First-principles data

TiN (100), bare, MoO2Cl2 adsorbed on a full inhibitor layer of butyltrihydroxysilane (bound by Si(nBu)(OH)3 → SiC4H11O3* + ½ H2; 5.6 per nm²), A = 1.78 nm², P = 10 Pa | transition-state theory on rev-vdW-DF2//r²SCAN+rVV10 (remark: not checked against measurements; with estimated vibrations) | log10 of the equilibrium fractional coverage by the intact molecule, ignoring reactions (400 °C): -10.9
amorphous Si3N4 film surface with NH2 and NH site densities of 4.3 and 4.3 nm⁻², respectively, reaction N-H* + Ru(EtCp)2 → N-Ru(EtCp)* + EtCpH (Ru(EtCp)2 = bis(ethylcyclopentadienyl)ruthenium) at a full inhibitor layer of dichlorodimethylsilane (bound by SiMe2Cl2 + H* → SiC2H6Cl* + HCl; 2.6 per nm²), less one molecule per cell,, A = 1.16 nm², P = 10 Pa | transition-state theory on r²SCAN+rVV10 (remark: not checked against measurements; its edge-sharing tetrahedra may be unusually reactive; one patch of a glass that a learned potential made; the slab has a lower form; with estimated vibrations) | Arrhenius activation energy of the reaction from the adsorbed state (250 °C): 2.68 eV | log10 of the prefactor of the reaction from the adsorbed state in s⁻¹ (250 °C): 12.9 | log10 of the rate constant of the reaction from the adsorbed state in s⁻¹ (250 °C): -12.9 | log10 of the reverse rate constant in s⁻¹ (250 °C): 4.5 | Arrhenius activation energy of desorption of the gaseous product (250 °C): 0.98 eV | log10 of the prefactor of desorption of the gaseous product in s⁻¹ (250 °C): 18.4